{"formula": "Ti-Al compound TiAl2", "sg": "I4_1/amd, No. 141", "case": "lithium substituting for titanium, 1 out of 8", "xc": "HSE06", "density of states within about 0.4 eV of the Fermi energy [states/eV per atom]": 0.313}
{"formula": "AlVO4 (aluminum vanadium oxide)", "sg": "F-43m, No. 216", "xc": "r2SCAN", "ΔH_f [eV per atom]": -2.82}
{"formula": "LaFBrI", "sg": "R3m, No. 160", "case": "chlorine substituting for iodine, 1 out of 7", "xc": "vdW-DF3-opt1", "substitution energy [eV]": -0.83}
{"formula": "Sr-Ir-Pt-Ga compound Sr2Ir3PtGa4", "sg": "P-4m2, No. 115", "case": "aluminum substituting for gallium (site 1 of 3), 1 out of 16", "xc": "BEEF-vdW", "remark": "doubtful: it includes the strain energy of another functional's geometry", "substitution energy [eV]": -0.39}
{"formula": "TaFePd14", "sg": "P4/mmm", "case": "Pt substituting for Pd (site 4 of 5), 1 in 28", "xc": "MS-PBEl", "density of states within about 0.4 eV of the Fermi energy [states/eV per atom]": 0.968, "near-E_F spin polarization [%]": -9.90, "total magnetization of the cell [μ_B]": 9.316, "maximum spin magnetic moment on a single atom [μ_B]": 3.471}
{"formula": "Au-Ag-In compound Au6AgIn3", "sg": "P2_1/m, No. 11", "case": "neutral antisite gold on the indium sublattice (next to 1 Ag and 8 Au), relative to the pure elements, supercell of 40 atoms", "xc": "r2SCAN", "formation energy E_f [eV]": 0.70}
{"formula": "Nb2TiMoC4", "sg": "I-4m2", "case": "(100) surface, 4.4 Å film", "xc": "HISS", "remark": "doubtful", "density of states within about 0.2 eV of the Fermi energy [states/eV per atom]": 0.233}
{"formula": "Nb-Mo-Co compound Nb2MoCo", "sg": "Fm-3m, No. 225", "xc": "r2SCAN", "volume [A^3/atom]": 15.7}
{"formula": "TaNiGe (tantalum nickel germanide)", "sg": "Pnma, No. 62", "case": "(100) slab, film 12.4 angstroms in thickness", "xc": "LDA", "remark": "doubtful: it includes the strain energy of another functional's geometry", "surface energy per unit area [J/m2]": 3.26}
{"formula": "Pt3Ge2Si2", "sg": "C2/m, No. 12", "case": "(001) slab, film 5.0 angstroms in thickness", "xc": "PBEsol", "electron work function [eV]": 4.78}
{"formula": "SbInSeTe2", "sg": "R3m, No. 160", "case": "2D sheet, 1-layer", "xc": "r²SCAN+D3(BJ)", "energy of cleavage [J/m2]": 0.33}
{"formula": "SO3", "sg": "P2_1/c, No. 14", "case": "nickel substituting for sulfur, 1 out of 8", "xc": "HISS", "theoretical largest spacing between adjacent energy levels near the Fermi level [eV]": 3.694, "theoretical electronic gap between occupied and empty levels [eV]": 2.890, "total magnetization of the cell [μ_B]": 2, "maximum spin magnetic moment on a single atom [μ_B]": 0.961}
{"formula": "Nb-Pt compound NbPt", "case": "(100) thin film, roughly 9 Å in thickness, outermost Nb sites occupied by Ta", "xc": "SCAN+rVV10", "density of states within about 0.2 eV of the Fermi energy [states/eV per atom]": 0.932}
{"formula": "CaBi2O4 (calcium bismuth oxide)", "sg": "C2/m, No. 12", "case": "(001) slab, film 18.3 angstroms in thickness", "xc": "PBEsol", "ionization potential [eV]": 5.63}
{"formula": "IrPtGe", "sg": "F-43m", "case": "neutral Pt interstitial, 24-atom cell, from the pure elements", "xc": "rev-vdW-DF2", "remark": "doubtful: it includes the strain energy of another functional's geometry", "formation energy E_f [eV]": 2.60}
{"formula": "Ta9Nb2", "sg": "C2/m", "xc": "PET-OMAD-S (machine-learned potential)", "bulk elastic modulus [GPa]": 171}
{"formula": "La2Zn2In", "sg": "P4/mbm", "xc": "HSE06", "theoretical bandgap energy [eV]": 0.00}
{"formula": "Cs2Cd2AsBi", "sg": "P4mm", "case": "neutral Cs interstitial, 24-atom cell", "xc": "HSE06", "density of states within about 0.4 eV of the Fermi energy [states/eV per atom]": 0.152}
{"formula": "P2Se3", "sg": "C2/m, No. 12", "xc": "LDA", "remark": "doubtful: it includes the strain energy of another functional's geometry", "ΔH_f [eV per atom]": 0.04}
{"formula": "KInGe2O6", "sg": "C2/c, No. 15", "case": "(001) slab, film 5.4 angstroms in thickness", "xc": "HSE06", "conduction band minimum below the vacuum level [eV]": 4.21}
{"formula": "Ti2SnN (titanium tin nitride)", "sg": "P6_3/mmc, No. 194", "case": "neutral titanium vacancy, relative to the pure elements, supercell of 32 atoms", "xc": "r²SCAN+SOC", "formation energy E_f [eV]": 2.04}
{"formula": "Yb-Ni-Al compound YbNiAl", "sg": "P-62m, No. 189", "case": "(10-10) slab, film 5.7 angstroms in thickness", "xc": "r²SCAN+rVV10", "electron work function [eV]": 3.04}
{"formula": "Ta-W-Mo compound TaW2Mo8", "sg": "C2/m, No. 12", "case": "(001) slab, film 5.9 angstroms in thickness", "xc": "EAM (force field)", "surface energy per unit area [J/m2]": 2.90}
{"formula": "BaTaSe3 (barium tantalum selenide)", "sg": "P6_3/mmc, No. 194", "case": "(10-10) slab, film 12.3 angstroms in thickness", "xc": "r2SCAN", "mean NN distance [Å]": 2.756, "slab thickness between the outermost nuclei [Å]": 10.64, "min. internuclear distance [Å]": 2.587}